Simulation summary

monoclinic Al$_{2}$B$_{3}$As$_{2}$P$_{3}$ [Cm]; DFT (PBEsol); average distance between each P atom and its closest neighbour: 1.999 Å; average distance between each As atom and its closest neighbour: 2.090 Å
orthorhombic Al$_{2}$B$_{2}$PN$_{3}$ [Imm2]; PBE+D3(BJ); average distance between each P atom and its closest neighbour: 1.865 Å
orthorhombic InBAl$_{2}$Sb$_{2}$P$_{2}$ [Pmm2]; DFT (PBEsol); average distance between each P atom and its closest neighbour: 2.305 Å